Calculated properties

Compound & Symmetry & System & Theory & Remark & Result \\
\hline
α-quartz SiO$_2$ & P3$_2$21 & Zr–Ge complex (Zr$_{Si}$–Ge$_{Si}$), total spin moment of 0 μB in the 0 charge state and 1 μB in the -1 charge state & DFT (r2SCAN) & the same atoms are lower as another defect; the pair isn't bound at some charges; one vibration describes it poorly; from an extrapolated curve; such values missed their lab check & Huang–Rhys factor in charge state -1, starting from the geometry of charge state 0 110 \\
ordered Hf$_{0.5}$Zr$_{0.5}$O$_2$ & Pc & N-on-O substitution (N$_{O}$), 1Hf+2Zr-coordinated O site (mean 2.11 Å), net spin polarization 0 μB in the +3 charge state and 1 μB in the +2 charge state, +2 state taken in its metastable configuration & DFT (r2SCAN) & it has rearranged away from the named sites; one vibration describes it poorly; from an extrapolated curve; such values missed their lab check & Huang–Rhys factor in charge state +3, starting from the geometry of charge state +2 27 \\